Formula, Case, Theory, Remark, Result
the gas-phase reaction WOF4(SMe2) → WOF4 + Me2S, -, CCSD(T)//PBE0-D3(BJ), -, bond dissociation enthalpy at 298 K 80.7 kJ/mol
gas-phase reaction LaCp2(vinyl) → LaCp2 + vinyl, -, r²SCAN-D4//PBE0-D3(BJ), not checked against measurements, bond dissociation enthalpy at 298 K 303.7 kJ/mol
gas-phase reaction TiCl3(OEt) → TiCl2(OEt) + Cl, -, ωB97M-V//PBE0-D3(BJ), -, bond dissociation enthalpy at 298 K 370.1 kJ/mol; Gibbs energy of reaction at 298 K and 1 bar 327 kJ/mol; Gibbs energy of reaction at 500 K and 1 bar 298 kJ/mol; Gibbs energy of reaction at 700 K and 1 bar 269 kJ/mol
gas-phase reaction SbI → Sb + I, -, ωB97M-V//PBE0-D3(BJ), -, bond dissociation enthalpy at 298 K 192.7 kJ/mol; Gibbs energy of reaction at 298 K and 1 bar 165 kJ/mol; Gibbs energy of reaction at 500 K and 1 bar 146 kJ/mol; Gibbs energy of reaction at 700 K and 1 bar 128 kJ/mol
gas-phase reaction AlMe3(NH3) → AlMe3 + NH3, -, CCSD(T)//PBE0-D3(BJ), -, bond dissociation enthalpy at 298 K 98.1 kJ/mol
gas-phase reaction SbH2Ph → SbH2 + Ph, -, ωB97M(2)//PBE0-D3(BJ), not checked against measurements, bond dissociation enthalpy at 298 K 285.5 kJ/mol
gas-phase reaction ZrCl3(OiPr) → ZrCl3 + OiPr, -, PBE0-D3(BJ), not checked against measurements, bond dissociation enthalpy at 298 K 480.0 kJ/mol; reaction entropy at 298 K and 1 bar 162 J/(mol K)
gas-phase reaction GaEt3(thf) → GaEt3 + THF, thf: tetrahydrofuran, r²SCAN-D4//PBE0-D3(BJ), this method missed its lab check, bond dissociation enthalpy at 298 K 59.9 kJ/mol
gas-phase reaction Ag(acnac) → Ag + acnac, acnac: 4-methylamino-3-penten-2-onato, ωB97M-V//PBE0-D3(BJ), not checked against measurements, bond dissociation enthalpy at 298 K 226.6 kJ/mol; Gibbs energy of reaction at 298 K and 1 bar 184 kJ/mol; Gibbs energy of reaction at 500 K and 1 bar 155 kJ/mol; Gibbs energy of reaction at 700 K and 1 bar 127 kJ/mol
the gas-phase reaction Ag(hfac)(vtms) → Ag(hfac) + SiMe3(vinyl), "hfac: hexafluoroacetylacetonato, vtms: vinyltrimethylsilane", ωB97M-V//PBE0-D3(BJ), not checked against measurements, bond dissociation enthalpy at 298 K 121.0 kJ/mol; Gibbs energy of reaction at 298 K and 1 bar 66 kJ/mol; Gibbs energy of reaction at 500 K and 1 bar 26 kJ/mol; Gibbs energy of reaction at 700 K and 1 bar -13 kJ/mol
gas-phase reaction SnMe3(OiPr) → SnMe2(OiPr) + Me, -, ωB97M(2)//PBE0-D3(BJ), -, bond dissociation enthalpy at 298 K 292.7 kJ/mol
the gas-phase reaction GaCl2(SMe) → GaCl2 + SMe, -, r²SCAN-D4//PBE0-D3(BJ), not checked against measurements, bond dissociation enthalpy at 298 K 305.6 kJ/mol
the gas-phase reaction ZrEt3 → ZrEt2 + Et, -, PBE0-D3(BJ), not checked against measurements; a ground state's spin is unsure, bond dissociation enthalpy at 298 K 257.5 kJ/mol; reaction entropy at 298 K and 1 bar 146 J/(mol K)
gas-phase reaction TaF5(SMe2) → TaF5 + Me2S, -, r²SCAN-D4//PBE0-D3(BJ), not checked against measurements, bond dissociation enthalpy at 298 K 95.1 kJ/mol
gas-phase reaction SnCl4(py) → SnCl4 + pyridine, py: pyridine, ωB97M-V//PBE0-D3(BJ), not checked against measurements, bond dissociation enthalpy at 298 K 64.0 kJ/mol; Gibbs energy of reaction at 298 K and 1 bar 18 kJ/mol; Gibbs energy of reaction at 500 K and 1 bar -15 kJ/mol; Gibbs energy of reaction at 700 K and 1 bar -48 kJ/mol
gas-phase reaction NbCl5(OMe2) → NbCl5 + Me2O, -, PBE0-D3(BJ), not checked against measurements, bond dissociation enthalpy at 298 K 66.0 kJ/mol; reaction entropy at 298 K and 1 bar 155 J/(mol K)
gas-phase reaction PMeCl2 → PCl2 + Me, -, ωB97M-V//PBE0-D3(BJ), -, bond dissociation enthalpy at 298 K 299.2 kJ/mol; Gibbs energy of reaction at 298 K and 1 bar 251 kJ/mol; Gibbs energy of reaction at 500 K and 1 bar 219 kJ/mol; Gibbs energy of reaction at 700 K and 1 bar 186 kJ/mol
gas-phase reaction ZnMe(CH2Ph) → ZnMe + CH2Ph, -, ωB97M(2)//PBE0-D3(BJ), the same calculation in ωB97M-V missed its lab check, bond dissociation enthalpy at 298 K 262.7 kJ/mol
gas-phase reaction Rh(MeCp)(C2H4)2 → Rh(MeCp)(C2H4) + C2H4, -, CCSD(T)//PBE0-D3(BJ), not checked against measurements, bond dissociation enthalpy at 298 K 169.8 kJ/mol
gas-phase reaction SeMe(NCO) → SeMe + NCO, -, CCSD(T)//PBE0-D3(BJ), not checked against measurements, bond dissociation enthalpy at 298 K 251.2 kJ/mol
the gas-phase reaction SnMe2F2 → SnMeF2 + Me, -, PBE0-D3(BJ), -, bond dissociation enthalpy at 298 K 280.5 kJ/mol; reaction entropy at 298 K and 1 bar 161 J/(mol K)
gas-phase reaction TeMe(NH2) → TeMe + NH2, -, CCSD(T)//PBE0-D3(BJ), not checked against measurements; spin-orbit coupling is treated only roughly, bond dissociation enthalpy at 298 K 216.4 kJ/mol
gas-phase reaction HfBr(NMe2)3 → HfBr(NMe2)2 + NMe2, -, CCSD(T)//PBE0-D3(BJ), not checked against measurements, bond dissociation enthalpy at 298 K 411.9 kJ/mol
gas-phase reaction AlMe2(OMe) → AlMe2 + OMe, -, PBE0-D3(BJ), not checked against measurements, bond dissociation enthalpy at 298 K 456.7 kJ/mol; reaction entropy at 298 K and 1 bar 154 J/(mol K)
gas-phase reaction Fe(CO)4(py) → Fe(CO)3(py) + CO, py: pyridine, ωB97M(2)//PBE0-D3(BJ), this method missed its lab check; far from the other functionals; a ground state's spin is unsure, bond dissociation enthalpy at 298 K 216.0 kJ/mol
the gas-phase reaction InMe2(OPh) → InMe2 + OPh, -, CCSD(T)//PBE0-D3(BJ), not checked against measurements, bond dissociation enthalpy at 298 K 288.2 kJ/mol
the gas-phase reaction GeH3(OH) → GeH3 + OH, -, ωB97M-V//PBE0-D3(BJ), not checked against measurements, bond dissociation enthalpy at 298 K 411.1 kJ/mol; Gibbs energy of reaction at 298 K and 1 bar 369 kJ/mol; Gibbs energy of reaction at 500 K and 1 bar 340 kJ/mol; Gibbs energy of reaction at 700 K and 1 bar 312 kJ/mol
gas-phase reaction LaCl2(NEt2) → LaCl2 + NEt2, -, ωB97M-V//PBE0-D3(BJ), not checked against measurements, bond dissociation enthalpy at 298 K 372.1 kJ/mol; Gibbs energy of reaction at 298 K and 1 bar 322 kJ/mol; Gibbs energy of reaction at 500 K and 1 bar 285 kJ/mol; Gibbs energy of reaction at 700 K and 1 bar 249 kJ/mol
gas-phase reaction PdBr → Pd + Br, -, CCSD(T)//PBE0-D3(BJ), not checked against measurements, bond dissociation enthalpy at 298 K 234.4 kJ/mol
gas-phase reaction TiCl3(NCO) → TiCl3 + NCO, -, ωB97M(2)//PBE0-D3(BJ), not checked against measurements, bond dissociation enthalpy at 298 K 394.2 kJ/mol
gas-phase reaction MoCp(CO)2(NO) → Mo(CO)2(NO) + Cp, -, ωB97M(2)//PBE0-D3(BJ), not checked against measurements; far from the other functionals, bond dissociation enthalpy at 298 K 539.2 kJ/mol
gas-phase reaction Rh(iPr-amd)(cod) → Rh(iPr-amd) + cod, "cod: 1,5-cyclooctadiene, iPr-amd: N,N'-diisopropylacetamidinato", r²SCAN-D4//PBE0-D3(BJ), not checked against measurements; the functionals disagree widely; a ground state's spin is unsure, bond dissociation enthalpy at 298 K 388.8 kJ/mol